Computed values

Within r²SCAN, Ba2TiOF6 (space group Cc) (remark: signs depend on the cell's orientation) is found to have a piezoelectric strain tensor component d<sub>31</sub> of -0.6 pC/N, a piezoelectric strain tensor component d<sub>32</sub> of -3.5 pC/N, a piezoelectric strain tensor component d<sub>33</sub> of 6.9 pC/N and a piezoelectric strain tensor component d<sub>35</sub> of -8.9 pC/N.

Within r²SCAN, Cu4 Te4 Ti1 (space group No. 121) (remark: signs depend on the cell's orientation) is found to have a piezoelectric strain tensor component d<sub>14</sub> of 3.6 pC/N and a piezoelectric strain tensor component d<sub>36</sub> of 1.3 pC/N.

Within r²SCAN, KH<sub>4</sub>C<sub>2</sub>PO<sub>6</sub> (space group No. 4) (remark: signs depend on the cell's orientation) is found to have a piezoelectric strain tensor component d<sub>14</sub> of 2.4 pC/N, a piezoelectric strain tensor component d<sub>16</sub> of -0.3 pC/N, a piezoelectric strain tensor component d<sub>21</sub> of -5.3 pC/N, a piezoelectric strain tensor component d<sub>22</sub> of 13.8 pC/N, a piezoelectric strain tensor component d<sub>23</sub> of -0.4 pC/N and a piezoelectric strain tensor component d<sub>25</sub> of 5.2 pC/N.

Within r2SCAN and PBEsol+U, wurtz-kesterite Li<sub>2</sub>CoSnS<sub>4</sub> (remark: signs depend on the cell's orientation) is found to have a piezoelectric strain tensor component d<sub>31</sub> of 1.0 pC/N, a piezoelectric strain tensor component d<sub>32</sub> of -1.1 pC/N, a piezoelectric strain tensor component d<sub>33</sub> of 0.0 pC/N and a piezoelectric strain tensor component d<sub>35</sub> of 4.5 pC/N.

Within r2SCAN+rVV10 and r2SCAN, C<sub>14</sub>H<sub>20</sub>Cl<sub>2</sub>N<sub>2</sub>Na<sub>2</sub>O<sub>7</sub>S<sub>2</sub> (space group No. 5) (remark: signs depend on the cell's orientation) is found to have a piezoelectric strain tensor component d<sub>34</sub> of -6.8 pC/N and a piezoelectric strain tensor component d<sub>36</sub> of 1.8 pC/N.

Within r2SCAN+rVV10 and r2SCAN, Ag2 Se3 Si1 (space group No. 36) (remark: signs depend on the cell's orientation) is found to have a piezoelectric strain tensor component d<sub>15</sub> of -11.2 pC/N, a piezoelectric strain tensor component d<sub>24</sub> of -16.8 pC/N, a piezoelectric strain tensor component d<sub>31</sub> of -7.5 pC/N, a piezoelectric strain tensor component d<sub>32</sub> of 2.4 pC/N and a piezoelectric strain tensor component d<sub>33</sub> of -0.4 pC/N.

La3 O12 Y5 (space group No. 1) was studied in r²SCAN (remark: signs depend on the cell's orientation), where its piezoelectric strain tensor component d<sub>31</sub> equals 0.1 pC/N, its piezoelectric strain tensor component d<sub>32</sub> equals -0.1 pC/N, its piezoelectric strain tensor component d<sub>33</sub> equals 0.3 pC/N, its piezoelectric strain tensor component d<sub>34</sub> equals 1.3 pC/N, its piezoelectric strain tensor component d<sub>35</sub> equals 0.7 pC/N and its piezoelectric strain tensor component d<sub>36</sub> equals 0.3 pC/N.

Within r2SCAN+rVV10 and r2SCAN, Se2 Te1 (space group No. 4) (remark: signs depend on the cell's orientation) is found to have a piezoelectric strain tensor component d<sub>14</sub> of 15.8 pC/N, a piezoelectric strain tensor component d<sub>16</sub> of 11.8 pC/N, a piezoelectric strain tensor component d<sub>21</sub> of 10.8 pC/N, a piezoelectric strain tensor component d<sub>22</sub> of 109 pC/N, a piezoelectric strain tensor component d<sub>23</sub> of -71.2 pC/N and a piezoelectric strain tensor component d<sub>25</sub> of -25.9 pC/N.

Ge1 P4 Si1 Zn2 (space group No. 82) was studied in r²SCAN (remark: signs depend on the cell's orientation), where its piezoelectric strain tensor component d<sub>14</sub> equals -0.4 pC/N, its piezoelectric strain tensor component d<sub>15</sub> equals 0.2 pC/N, its piezoelectric strain tensor component d<sub>31</sub> equals -0.1 pC/N and its piezoelectric strain tensor component d<sub>36</sub> equals -1.2 pC/N.

Within r2SCAN+rVV10 and r2SCAN, Bi2 Sb2 Se3 Te3 (space group No. 160) (remark: signs depend on the cell's orientation) is found to have a piezoelectric strain tensor component d<sub>15</sub> of 22.6 pC/N, a piezoelectric strain tensor component d<sub>22</sub> of 5.1 pC/N, a piezoelectric strain tensor component d<sub>31</sub> of -1.7 pC/N and a piezoelectric strain tensor component d<sub>33</sub> of 14.3 pC/N.

Within r²SCAN, Ba2 Bi1 O4 (space group No. 5) (remark: signs depend on the cell's orientation) is found to have a piezoelectric strain tensor component d<sub>14</sub> of 1.1 pC/N, a piezoelectric strain tensor component d<sub>16</sub> of -1.4 pC/N, a piezoelectric strain tensor component d<sub>21</sub> of 0.7 pC/N, a piezoelectric strain tensor component d<sub>22</sub> of -2.7 pC/N, a piezoelectric strain tensor component d<sub>23</sub> of 1.1 pC/N and a piezoelectric strain tensor component d<sub>25</sub> of -0.8 pC/N.

Bi1 N1 Sr4 Te1 (space group No. 107) was studied in r2SCAN+rVV10 and r2SCAN (remark: signs depend on the cell's orientation), where its piezoelectric strain tensor component d<sub>15</sub> equals 9.7 pC/N, its piezoelectric strain tensor component d<sub>31</sub> equals -10.7 pC/N and its piezoelectric strain tensor component d<sub>33</sub> equals 22.9 pC/N.

Within r²SCAN, GeRuSe (space group Pmn21) (remark: signs depend on the cell's orientation) is found to have a piezoelectric strain tensor component d<sub>15</sub> of 1.5 pC/N, a piezoelectric strain tensor component d<sub>24</sub> of 5.1 pC/N, a piezoelectric strain tensor component d<sub>31</sub> of 0.5 pC/N, a piezoelectric strain tensor component d<sub>32</sub> of 1.2 pC/N and a piezoelectric strain tensor component d<sub>33</sub> of 2.0 pC/N.

Mn1 Se1 Te4 Zn4 (space group No. 82) was studied in r2SCAN+rVV10 and PBEsol+U (remark: signs depend on the cell's orientation), where its piezoelectric strain tensor component d<sub>14</sub> equals -1.1 pC/N, its piezoelectric strain tensor component d<sub>15</sub> equals -0.6 pC/N, its piezoelectric strain tensor component d<sub>31</sub> equals -0.2 pC/N and its piezoelectric strain tensor component d<sub>36</sub> equals -1.1 pC/N.

As2 Ca1 O8 Zr1 (space group No. 119) was studied in r²SCAN (remark: signs depend on the cell's orientation), where its piezoelectric strain tensor component d<sub>15</sub> equals 6.6 pC/N and its piezoelectric strain tensor component d<sub>31</sub> equals 0.9 pC/N.

Within r²SCAN, B2 C6 Ca1 (space group No. 42) (remark: signs depend on the cell's orientation) is found to have a piezoelectric strain tensor component d<sub>15</sub> of -2.7 pC/N, a piezoelectric strain tensor component d<sub>24</sub> of -1.1 pC/N, a piezoelectric strain tensor component d<sub>31</sub> of -1.4 pC/N, a piezoelectric strain tensor component d<sub>32</sub> of 1.2 pC/N and a piezoelectric strain tensor component d<sub>33</sub> of 1.8 pC/N.

Within r²SCAN, Cu2ZnGeSe2S2 (space group Fmm2) (remark: signs depend on the cell's orientation) is found to have a piezoelectric strain tensor component d<sub>15</sub> of 1.0 pC/N, a piezoelectric strain tensor component d<sub>24</sub> of 1.2 pC/N, a piezoelectric strain tensor component d<sub>31</sub> of 0.2 pC/N, a piezoelectric strain tensor component d<sub>32</sub> of 0.2 pC/N and a piezoelectric strain tensor component d<sub>33</sub> of 1.0 pC/N.

Ca3 O7 Ti2 (space group No. 44) was studied in r²SCAN (remark: signs depend on the cell's orientation), where its piezoelectric strain tensor component d<sub>15</sub> equals -61.6 pC/N, its piezoelectric strain tensor component d<sub>24</sub> equals -7.3 pC/N, its piezoelectric strain tensor component d<sub>31</sub> equals 4.6 pC/N, its piezoelectric strain tensor component d<sub>32</sub> equals 18.6 pC/N and its piezoelectric strain tensor component d<sub>33</sub> equals -63.7 pC/N.

Ga1 Mo1 O6 W1 (space group No. 7) was studied in r2SCAN+U and HSE06 (remark: signs depend on the cell's orientation), where its piezoelectric strain tensor component d<sub>11</sub> equals -1.4 pC/N, its piezoelectric strain tensor component d<sub>12</sub> equals -1.2 pC/N, its piezoelectric strain tensor component d<sub>13</sub> equals 1.5 pC/N, its piezoelectric strain tensor component d<sub>15</sub> equals 0.8 pC/N, its piezoelectric strain tensor component d<sub>24</sub> equals 1.2 pC/N and its piezoelectric strain tensor component d<sub>26</sub> equals -1.4 pC/N.

Within r2SCAN+rVV10 and r2SCAN, Cd1 Se3 Zn2 (space group No. 9) (remark: signs depend on the cell's orientation) is found to have a piezoelectric strain tensor component d<sub>11</sub> of -1.7 pC/N, a piezoelectric strain tensor component d<sub>12</sub> of 1.8 pC/N, a piezoelectric strain tensor component d<sub>13</sub> of 0.0 pC/N, a piezoelectric strain tensor component d<sub>15</sub> of -1.7 pC/N, a piezoelectric strain tensor component d<sub>24</sub> of -2.0 pC/N and a piezoelectric strain tensor component d<sub>26</sub> of 3.4 pC/N.

Be1 Sb2 Sn1 (space group No. 122) was studied in r2SCAN+rVV10 and r2SCAN (remark: signs depend on the cell's orientation), where its piezoelectric strain tensor component d<sub>14</sub> equals -0.3 pC/N and its piezoelectric strain tensor component d<sub>36</sub> equals -0.5 pC/N.

Within r²SCAN, As2 Bi1 O8 Y1 (space group No. 119) (remark: signs depend on the cell's orientation) is found to have a piezoelectric strain tensor component d<sub>15</sub> of 7.7 pC/N and a piezoelectric strain tensor component d<sub>31</sub> of 2.7 pC/N.

rubidium zinc phosphate (space group No. 4) was studied in r²SCAN (remark: signs depend on the cell's orientation), where its piezoelectric strain tensor component d<sub>14</sub> equals 2.0 pC/N, its piezoelectric strain tensor component d<sub>16</sub> equals -6.6 pC/N, its piezoelectric strain tensor component d<sub>21</sub> equals -2.0 pC/N, its piezoelectric strain tensor component d<sub>22</sub> equals 5.0 pC/N, its piezoelectric strain tensor component d<sub>23</sub> equals 1.3 pC/N and its piezoelectric strain tensor component d<sub>25</sub> equals 2.3 pC/N.

Al1 Ba1 H5 (space group No. 33) was studied in r²SCAN (remark: signs depend on the cell's orientation), where its piezoelectric strain tensor component d<sub>15</sub> equals -9.8 pC/N, its piezoelectric strain tensor component d<sub>24</sub> equals -1.6 pC/N, its piezoelectric strain tensor component d<sub>31</sub> equals 4.8 pC/N, its piezoelectric strain tensor component d<sub>32</sub> equals 8.8 pC/N and its piezoelectric strain tensor component d<sub>33</sub> equals -17.4 pC/N.